Computed values

SiO$_{2}$/Si(001) (model 3), Si dangling bond (backed by two Si and one O) with added F (charge 0; 0.2 Å into the Si from the interface; nearest its centre are F at 0.8 Å, Si at 0.8 Å and O at 2.0 Å) in a stack by PBEsol on HSE06 geometries (remark: atoms' shifts narrowly missed their lab check; one small model of the interface) => defect-induced Si 2p core-level binding-energy shift without final-state effects, for an individual atom 0.8 Å from the defect centre 0.81 eV, defect-induced O 1s core-level binding-energy shift without final-state effects, for an individual atom 2.0 Å from the defect centre 0.17 eV, defect-induced Si 2p core-level binding-energy shift without final-state effects, for an individual atom 2.6 Å from the defect centre 0.01 eV, defect-induced Si 2p core-level binding-energy shift without final-state effects, for an individual atom 2.9 Å from the defect centre 0.07 eV, defect-induced O 1s core-level binding-energy shift without final-state effects, for an individual atom 2.9 Å from the defect centre -0.11 eV, defect-induced Si 2p core-level binding-energy shift without final-state effects, for an individual atom 3.2 Å from the defect centre 0.08 eV